Simulation summary

When monoclinic Sn₅ZnSSe₅ (Pm, no. 6) is calculated with DFT-PBEsol (remark: doubtful), the conduction-band effective mass is 0.40 m_e.
When trigonal ordered MoS₁.₅Se₀.₅ (P3m1, no. 156) (biaxial ε∥ = -3%, (0001) plane) is calculated with DFT-PBEsol, the conduction-band effective mass is 0.45 m_e.
When cubic silver aluminum sulfide (AgAl₅S₈) (F4̄3m, no. 216) is calculated with optB88-vdW, the conduction-band effective mass is 0.21 m_e.
When CdZnSSe (P3m1) (+1.5% biaxial strain in the (0001) plane, other dimensions held) is calculated with TASK, the conduction-band effective mass is 0.19 m_e.
When hexagonal TiSiC₂ (P6₃mc, no. 186) (biaxial ε∥ = +0.8%, (112̄0) plane) is calculated with SCAN, the conduction-band effective mass is 0.69 m_e.
When orthorhombic InAl₃P₂As₂ (Pmm2, no. 25) (biaxial ε∥ = +3%, (010) plane) is calculated with WC, the conduction-band effective mass is 0.31 m_e.
When ZrTiO4 (Pmmn) is calculated with DFT (LDA), the conduction-band effective mass is 0.86 m_e.
We ran PBE+D3(BJ) on trigonal ordered AlSe₀.₂₅S₀.₇₅ (P3̄m1, no. 164) (17% unlike-species pairs, P3̄m1 ordering) and found that its conduction-band effective mass is 0.55 m_e.
When a 2D slab of palladium disulfide (PdS₂) is calculated with GLLB-SC, the conduction-band effective mass is 0.61 m_e.
When tetragonal lead zinc oxide (PbZnO₂) (P4/nmm, no. 129) (biaxial ε∥ = +3%, (001) plane) is calculated with DFT-r2SCAN, the conduction-band effective mass is 0.29 m_e.
We ran optB88-vdW on Pb2SSe (Amm2) (remark: doubtful) and found that its conduction-band effective mass is 0.16 m_e.
We ran DFT-PBEsol on orthorhombic ordered Mg₀.₄Zn₀.₆O (Imm2, no. 44) and found that its conduction-band effective mass is 0.24 m_e.
When Sn3GeO4 (C2/m) is calculated with rev-vdW-DF2, the conduction-band effective mass is 0.30 m_e.
We ran DFT-PBEsol on monoclinic lead hafnium titanium oxide (Pb₃HfTi₂O₉) (Pm, no. 6) (remark: doubtful) and found that its conduction-band effective mass is 1.04 m_e.
We ran PBE+D3 on SnSe2 (Ibam) and found that its conduction-band effective mass is 0.51 m_e. In the lab, SnSe2 (P-3m1) shows an electron mass of 0.4 m_e (single crystal, effective mass, n-type, uncertainty 0.2).
We ran DFT-PBE on a 2D slab of ordered Bi₂Te₁.₅Se₁.₅ (isotropic in-plane strain of +0.75%) and found that its conduction-band effective mass is 0.10 m_e.